Calculations on HI on Si0.5Ge0.5(100)-(2×1):H, one H on every dimer atom (intact molecule, surface coverage 0.82 nm^-2) with ωB97M-V//r2SCAN+rVV10 (remark: not checked against measurements; one random arrangement of the alloy) yield an energy of adsorption, negative when adsorption is favorable of -0.22 eV.

Calculations on SiMe4 adsorbed on TiN(111), with a full layer of O in the places of the next N (intact molecule, surface coverage 1.08 nm^-2) with vdW-DF2 (remark: not checked against measurements; an idealized termination) yield an energy of adsorption, negative when adsorption is favorable of -0.36 eV.

Calculations on the SiH2I2/α-Al2O3(0001) adsorption system, bare surface (intact molecule, surface coverage 0.73 nm^-2) with r2SCAN+rVV10 (remark: not checked against measurements; at best metastable, as a reacted form is lower in r2SCAN+rVV10) yield an energy of adsorption, negative when adsorption is favorable of -1.43 eV.

With RPA+rSE@PBEsol//r2SCAN+rVV10, we obtain for TiCl4 adsorption complex on hydroxylated rutile SnO2(110) (4.7 terminal OH/nm², 4.7 bridging OH/nm²) (intact molecule, surface coverage 0.78 nm^-2) (remark: not checked against measurements; depends on the slab's thickness) an energy of adsorption, negative when adsorption is favorable of -1.14 eV.